{"compound": "initially clean Ni(111) after adsorption of 6.4 Cl atoms per nm²", "system": "removal of one surface atom as NiCl2(g), cell area 0.62 nm²", "method": "RPBE//r2SCAN+rVV10", "remark": "not checked against measurements; an upper bound; its electronic state is in doubt", "E_removal (easiest site found, any ligands from the surface) [eV]": 3.31}
{"compound": "surface reaction CH₃N(C)CH₂CH₂NCH_ads → CH₃N(C)CH₂CH₂N_ads + CH_ads at the Al/Ni-terminated (110) surface of NiAl", "method": "rev-vdW-DF2", "remark": "this method missed its lab check", "activation barrier relative to the adsorbed reactant [eV]": 0.99}
{"compound": "gaseous Si(CF3)3", "system": "name: tris(trifluoromethyl)silicon", "method": "ωB97M-V//ωB97X-D3(BJ)", "EA_ad [eV]": 3.71}
{"compound": "Mn-decorated Σ3(111)/[11̄0] coherent twin GB in fcc-Cu", "system": "1.51 at/nm² of solute", "method": "DFT (PBEsol)", "remark": "the same calculation in r2SCAN missed its lab check; the solute's site lies off the boundary plane", "impurity segregation energy at its preferred segregation site, relative to its preferred site in bulk copper (negative if bound) [eV]": 0.02}
{"compound": "gaseous NbBr2⁻", "system": "quintet, anion of: niobium dibromide", "method": "B2GP-PLYP-D3(BJ)//ωB97X-D3(BJ)", "remark": "a ground state's spin is unsure", "ΔE(quintet → triplet) excluding zero-point energy [eV]": 0.17}
{"compound": "formation of the Ge(NCO)₃⁺/NCO⁻ ion pair in electron collisions with free Ge(NCO)₄ molecules", "method": "r2SCAN-D4//ωB97X-D3(BJ)", "remark": "not checked against measurements", "thermochemical threshold Eth(0 K) [eV]": 8.73}
{"compound": "clean TiN(100) versus amorphous HfO₂ with a surface OH density of 6.7 per nm²", "system": "initial uptake of tetrakis(dimethylamido)hafnium after the inhibitor pyridine (100 Pa; a full layer wherever it stays), P_prec = 10 Pa", "method": "transition-state theory on optB88-vdW//r2SCAN+rVV10 (no better than guessing on published processes)", "remark": "r2SCAN+rVV10 missed its lab check on sticking probabilities; first steps on ideal surfaces, not a film's selectivity; one patch of a glass that a learned potential made; this approach missed its lab check on selectivity; uptake on TiN(100) may be too low", "log10 of the uptake rate on TiN(100) over that on HfO₂ at 150 °C": -72.1, "log10 of the uptake rate on TiN(100) over that on HfO₂ at 250 °C": -60.5, "log10 of the uptake rate on TiN(100) over that on HfO₂ at 350 °C": -52.6}
{"compound": "CaBe2Ge2-type SrPt₂As₂", "system": "crystal structure from r2SCAN", "method": "LAK + Boltzmann transport with a constant mean free path", "remark": "the same calculation in r2SCAN missed its lab check; so anisotropic that a polycrystal's value can lie far from the mean", "ordinary RH at 295 K (H ∥ a, low-field limit, negative if electron-like) [×10⁻¹⁰ m³/C]": 3.86, "ordinary part of the weak-field Hall coefficient at 295 K for H//c (RH < 0 if electron-like) [×10⁻¹⁰ m³/C]": -1.80, "directionally averaged low-field Hall coefficient R0 at T = 295 K [×10⁻¹⁰ m³/C]": 1.97}
{"compound": "N_O in amorphous Ga-Zn oxide (Ga:Zn = 5:1)", "system": "O site, first shell in the undefected cell: 2 Ga at 1.90, 1.92 Å + 2 Zn at 2.01, 2.12 Å", "method": "HSE06 (relaxed in HSE06)", "remark": "a learned potential made the glass; not checked against measurements, and a related check on crystals missed; the RPA puts such levels lower in energy; one site in one model", "charge-state transition level (-1/+1) under the CBM [eV]": 1.57}
{"compound": "non-crystalline In–Ga–Zn oxide with [In]:[Ga]:[Zn] = 1:1:2", "system": "In atom (bonded to 5 O at 2.02 to 2.26 Å), quenched structure 5, no defects", "method": "r2SCAN with semicore states", "remark": "such values missed their lab check, which had only other elements; a learned potential made the glass", "¹¹⁵In NMR quadrupolar coupling parameter C_Q [MHz]": -400}
{"compound": "gaseous B(NH2)2", "system": "name: diamidoboron", "method": "ωB97M-V//ωB97X-D3(BJ)", "B 2p character of the vertically ionized orbital [%]": 49, "B 2s character of the vertically ionized orbital [%]": 25, "H 1s character of the vertically ionized orbital [%]": 13, "portion of the vertically ionised orbital falling outside the shells occupied in the free atoms [%]": 8, "root-mean-square radius of the orbital emptied on vertical ionisation [Å]": 1.4}
{"compound": "a 5-atom Ir cluster on α-cristobalite SiO2(101) with 4.9 Si-CH3 per nm²", "system": "unreacted with the surface", "method": "r2SCAN+rVV10", "remark": "this method missed its lab check; rests on an intact structure that is metastable against reacting with the surface; the flat form isn't level", "energy of the heaped or upright form less the flat-lying form [eV]": -1.14}
{"compound": "amorphous Ga₂O₃", "system": "O atom (bonded to 4 Ga at 1.90 to 2.30 Å), quenched structure 3, no defects", "method": "r2SCAN meta-GGA", "remark": "such values missed their lab check; a learned potential made the glass", "electric quadrupole coupling constant C_Q of the O-17 nucleus [MHz]": 3.86, "asymmetry ηQ of the quadrupole coupling tensor": 0.14}
{"compound": "the gas-phase dissociation Cu(acac)(SMe2) → Cu(acac) + Me2S", "system": "acac: acetylacetonato", "method": "ωB97M-V//ωB97X-D3(BJ)", "remark": "not checked against measurements", "energy required to break the bond at T = 0 K [eV]": 1.25}
{"compound": "borosilicate glass with four B to 15 Si (modelled as Si30B8O72)", "system": "reaction B-O + H2O → B-OH + H-O of one molecule with one B-O bond, lowest found in a search over such bonds", "method": "r2SCAN+rVV10", "remark": "barely checked against measurements; the glass is a bond-switching model; probably about 0.2 eV too low, to judge by coupled cluster on molecules", "transition-state energy relative to the gas-phase molecule and pristine glass [eV]": 0.25}
{"compound": "SiO on Si-terminated RhSi(011) in the MnP structure, indexed with b < a < c", "method": "detailed balance with unit sticking on optB88-vdW//rev-vdW-DF2", "remark": "the same calculation in rev-vdW-DF2 missed its lab check on binding energies", "desorption rate constant at 200 °C, log10(k/s⁻¹)": -13.8, "desorption rate constant at 300 °C, log10(k/s⁻¹)": -8.5, "desorption rate constant at 400 °C, log10(k/s⁻¹)": -4.8}